First-principles data

r2SCAN run on Y2PtSn (P2_1/m) finished: occupation n_4d per Y atom = 1.9, normalized first moment of the occupied Y 4d projected density of states about EF = -2.37 eV, occupation n_5d per Pt atom = 9.0, normalized first moment of the occupied Pt 5d projected density of states about EF = -3.51 eV, occupation n_5s per Sn atom = 1.4, normalized first moment of the occupied Sn 5s projected density of states about EF = -7.60 eV
r2SCAN run on YHf4S8 (R-3m) finished: ħω_p (intraband, unscreened) = 3.65 eV, lowest bare plasma energy over all polarisations = 2.12 eV, energy of the lowest plasmon mode = 1.68 eV, photon-energy span of the clear window above the plasmon = 0.42 eV, fraction of incident sunlight absorbed by an opaque specimen = 61 %, visible light transmittance of a 10 nm film = 72 %
r2SCAN run on Rb3NpGe2O8 (C2/m) finished: magnetization = 0.096 T
r2SCAN+rVV10 run on C9H18ClN (P2_1) finished: average partial charge on carbon by Bader partitioning = 0.08 e, average partial charge on hydrogen by Bader partitioning = 0.06 e, average partial charge on nitrogen by Bader partitioning = -1.08 e, average partial charge on chlorine by Bader partitioning = -0.79 e
r2SCAN run on VWMo4 (Cmmm) finished: second-order elastic constant C44 = 102 GPa, second-order elastic constant C55 = 161 GPa, second-order elastic constant C66 = 102 GPa
r2SCAN run on Ni12SnGe3 (P4/mmm), 119Sn Mössbauer spectrum finished: Sn isomer shift relative to CaSnO3 or SnO2 = 1.43 mm/s, quadrupole splitting (QS) at the Sn site = -0.18 mm/s, tin electric field gradient (Vzz) = 2.13 ×10²¹ V/m², electric field gradient asymmetry η at the tin nucleus = 0.00
r2SCAN run on Th3Pd4 (R-3) finished: imaginary part of the dielectric constant due to interband transitions at 0.5 eV = 94, imaginary part of the dielectric constant due to interband transitions at 0.75 eV = 66, imaginary part of the dielectric constant due to interband transitions at 1 eV = 44, imaginary part of the dielectric constant due to interband transitions at 1.25 eV = 32, imaginary part of the dielectric constant due to interband transitions at 1.5 eV = 24, imaginary part of the dielectric constant due to interband transitions at 2 eV = 16
r2SCAN + SOC run on CrFeRh2 (Pmmm) finished: magnetic anisotropy constant K = 0.61 MJ/m³, magnetocrystalline anisotropy (MCA) = 0.10 meV per magnetic atom